First-principles data

Task: estimate the GGA-PBE result for orthorhombic ordered Ta₀.₅Nb₀.₅P (space group Pmm2, orthorhombic) (remark: doubtful).
Answer: DOS near EF (about ±0.2 eV) 0.109 states/eV per atom

Task: estimate the PBE+U result for hexagonal La₆AgIn (space group P6̄m2, hexagonal) (at the lattice parameters of Eu₆AgIn).
Answer: DOS near EF (about ±0.2 eV) 1.280 states/eV per atom

Q: What does LDA+SOC give for 1T-TiTe2 (space group P-3m1)?
A: The DOS near EF (about ±0.2 eV) is 0.506 states/eV per atom and the Fermi velocity averaged over the Fermi surface is 4.314 10⁵ m/s.

Q: What does vdW-DF-C09 give for Pd2In3 (space group C2/m) (at 0.5 GPa)?
A: The DOS near EF (about ±0.2 eV) is 0.406 states/eV per atom.

Q: What does GGA-PBEsol give for MgCu4O5 (space group I-4m2)?
A: The DOS near EF (about ±0.2 eV) is 0.961 states/eV per atom.

Q: What does GGA-PBEsol give for monoclinic CaHfRu₄Ge₄ (space group C2/m, monoclinic) (under +1.2% shear between [001] and [010])?
A: The DOS near EF (about ±0.2 eV) is 0.536 states/eV per atom.

Q: What does GGA-PBE give for α-Ga (biaxial ε∥ = +1%, (100) plane) (remark: doubtful)?
A: The DOS near EF (about ±0.2 eV) is 0.225 states/eV per atom.

Task: estimate the GGA-PBEsol result for orthorhombic ScCrH₂ (space group Pmmm, orthorhombic) (+1% [001] uniaxial strain).
Answer: DOS near EF (about ±0.2 eV) 0.441 states/eV per atom, Fermi velocity averaged over the Fermi surface 3.140 10⁵ m/s, spin polarization around the Fermi energy -11.20 %, highest spin moment of any atom 1.719 μB, strain energy 0.429 meV atom⁻¹ and stress along the uniaxial loading direction (positive for tension) 1.030 GPa

Q: What does GGA-PBE give for tetragonal Bi₂RuAlO₆ (space group P4/mmm, tetragonal)?
A: The DOS near EF (about ±0.2 eV) is 0.319 states/eV per atom, the spin polarization around the Fermi energy is -19.85 % and the highest spin moment of any atom is 0.801 μB.

Q: What does TPSS give for cubic LaNiO₃ (space group Pm3̄m, cubic) (external pressure of 2 GPa)?
A: The DOS near EF (about ±0.2 eV) is 0.234 states/eV per atom.

Task: estimate the WC result for a 2D sheet of NiO (+1.2% in-plane uniaxial strain perpendicular to the shortest lattice vector).
Answer: DOS near EF (about ±0.2 eV) 0.687 states/eV per atom, spin polarization around the Fermi energy -39.16 % and highest spin moment of any atom 0.860 μB

Task: estimate the DFT-LDA result for Ti2Si2MoC5 (space group R3m).
Answer: DOS near EF (about ±0.2 eV) 0.370 states/eV per atom

Q: What does GGA-PBEsol give for orthorhombic WTiO₄ (space group Cmmm, orthorhombic) (external pressure of 6 GPa)?
A: The DOS near EF (about ±0.2 eV) is 0.565 states/eV per atom.

Q: What does GGA-PBEsol give for TiWAg2S4 (space group P3m1) (at 1 GPa)?
A: The DOS near EF (about ±0.2 eV) is 0.415 states/eV per atom, the spin polarization around the Fermi energy is 5.89 % and the highest spin moment of any atom is 0.148 μB.

Q: What does DFT-LDA give for B4N3Sb (space group Imm2)?
A: The DOS near EF (about ±0.2 eV) is 0.300 states/eV per atom.

Task: estimate the GGA-PBEsol result for tetragonal Ti₂AgCu (space group P4mm, tetragonal) (under +3.38% shear between [001] and [100]).
Answer: DOS near EF (about ±0.2 eV) 0.582 states/eV per atom, Fermi velocity averaged over the Fermi surface 3.692 10⁵ m/s, strain energy 5.102 meV atom⁻¹ and shearing stress (τ) 3.131 GPa

Task: estimate the PW91 result for C54 TiSi2 (space group Fddd).
Answer: DOS near EF (about ±0.2 eV) 0.361 states/eV per atom

Task: estimate the r2SCAN+D3(BJ) result for Pb5C4Ge (space group P3m1) (at 2 GPa).
Answer: DOS near EF (about ±0.2 eV) 0.218 states/eV per atom

Q: What does optB88-vdW give for L12 TiZn₃ (at the lattice parameters of TiPd₃)?
A: The DOS near EF (about ±0.2 eV) is 0.828 states/eV per atom, the Fermi velocity averaged over the Fermi surface is 3.414 10⁵ m/s, the Hill-averaged shear modulus GH is 54.92 GPa, the Hill Young's modulus EH is 140.9 GPa, the C11 is 145.2 GPa and the C12 is 89.28 GPa.

Q: What does DFT-LDA give for A15 V₃Si (space group Pm3̄n, cubic)?
A: The DOS near EF (about ±0.2 eV) is 1.552 states/eV per atom.

Task: estimate the r2SCAN meta-GGA result for cubic Pd₂AuIn (space group Fm3̄m, cubic).
Answer: DOS near EF (about ±0.2 eV) 0.363 states/eV per atom and Fermi velocity averaged over the Fermi surface 9.504 10⁵ m/s

Task: estimate the GGA-PBEsol result for trigonal AgCuAl (space group P3m1, trigonal) (external pressure of 6 GPa).
Answer: DOS near EF (about ±0.2 eV) 0.296 states/eV per atom and Fermi velocity averaged over the Fermi surface 9.155 10⁵ m/s

Task: estimate the GGA-PBEsol result for MnAg3 (space group Cmmm) (remark: not the ground state).
Answer: DOS near EF (about ±0.2 eV) 0.490 states/eV per atom, Fermi velocity averaged over the Fermi surface 5.172 10⁵ m/s, spin polarization around the Fermi energy -41.36 % and highest spin moment of any atom 3.839 μB

Task: estimate the LAK result for CdAg (space group Pm-3m).
Answer: DOS near EF (about ±0.2 eV) 0.266 states/eV per atom

Task: estimate the WC result for monoclinic Ru₃ZrN₄ (space group C2/m, monoclinic).
Answer: DOS near EF (about ±0.2 eV) 0.574 states/eV per atom

Q: What does DFT-LDA give for hexagonal MoSiC₂ (space group P6₃mc, hexagonal)?
A: The DOS near EF (about ±0.2 eV) is 0.436 states/eV per atom.

Q: What does GGA-PBE give for orthorhombic ordered TaAs₀.₅P₀.₅ (space group Imm2, orthorhombic) (+3% [010] uniaxial strain) (remark: doubtful: the average over energy may be far from the value at the Fermi level itself, and can even change the other way)?
A: The DOS near EF (about ±0.2 eV) is 0.142 states/eV per atom.

Task: estimate the GGA-PBE result for orthorhombic GaAlNAs (space group Pmm2, orthorhombic) (under +1.8% shear between [001] and [100]).
Answer: DOS near EF (about ±0.2 eV) 0.163 states/eV per atom, Fermi velocity averaged over the Fermi surface 4.740 10⁵ m/s, strain energy 1.171 meV atom⁻¹ and shearing stress (τ) 1.265 GPa

Q: What does GGA-PBEsol give for D022-TiGa₃ (space group I4/mmm, tetragonal) (-1% [110] uniaxial strain)?
A: The DOS near EF (about ±0.2 eV) is 0.360 states/eV per atom and the Fermi velocity averaged over the Fermi surface is 5.593 10⁵ m/s.

Task: estimate the optB88-vdW result for hexagonal NbP (space group P6̄m2, hexagonal) (biaxial ε∥ = -2.25%, (101̄0) plane).
Answer: DOS near EF (about ±0.2 eV) 0.354 states/eV per atom, Fermi velocity averaged over the Fermi surface 3.229 10⁵ m/s, strain energy 17.51 meV atom⁻¹ and average of the two in-plane principal stresses (tension taken as positive) -7.757 GPa

Q: What does GGA-PBEsol give for cubic ordered GaSb₀.₇₅As₀.₂₅ (space group P4̄3m, cubic) (remark: doubtful)?
A: The DOS near EF (about ±0.2 eV) is 0.026 states/eV per atom.

Q: What does GGA-PBEsol give for rhombohedral GePbC₂ (space group R3m, rhombohedral)?
A: The DOS near EF (about ±0.2 eV) is 0.322 states/eV per atom and the Fermi velocity averaged over the Fermi surface is 6.398 10⁵ m/s.